Calculated properties

- SmPtGa3 (I-4m2): SevenNet-l3i5 (machine-learned potential) (remark: not the ground state) volume 19 Å³ per atom
- LiO (P42/mmc): DFT-PBE density of states within about 0.2 eV of the Fermi level 0.442 states/eV per atom
- SnGeSeTe (Pmm2): DFT-PBEsol volume 27 Å³ per atom
- Mg8S7Se (P3m1), [1-100] axis strained uniaxially by +1%: SevenNet-l3i5 (machine-learned potential) energy relative to the unstrained cell 0.400 meV/atom, uniaxial stress, positive in tension 0.549 GPa